Within GGA-PBEsol, CuNi5Sb2 (R-3m) (remark: without LO-TO splitting) is found to have a top zone-centre optical mode of 231 cm⁻¹.

Sb3Cl14Br (I4/m) was studied in MACE-MPA-0+D3(BJ) (machine-learned potential) (remark: without LO-TO splitting), where its top zone-centre optical mode equals 378 cm⁻¹.

Within PET-OMAD-S+D3(BJ) (machine-learned potential), C38H40Cl6N6O2S2 (P-1) (under 2 GPa pressure) (remark: without LO-TO splitting) is found to have a top zone-centre optical mode of 3082 cm⁻¹.

Ga2AgSc2 (P4/mbm) was studied in HSE (remark: without LO-TO splitting), where its top zone-centre optical mode equals 273 cm⁻¹.

NiFeSi (P63/mmc) was studied in r²SCAN (remark: doubtful; without LO-TO splitting), where its top zone-centre optical mode equals 382 cm⁻¹.

Hg3CdS2Se2 (Cmm2) was studied in PET-MAD-S 1.6 (machine-learned potential) (remark: without LO-TO splitting), where its top zone-centre optical mode equals 255 cm⁻¹.

Pd3Np (P63/mmc) was studied in GGA-PBEsol (remark: without LO-TO splitting), where its top zone-centre optical mode equals 187 cm⁻¹.

Within SevenNet-0 (machine-learned potential), Cu2Ag2EuBaGe4 (C222) (remark: without LO-TO splitting) is found to have a top zone-centre optical mode of 195 cm⁻¹.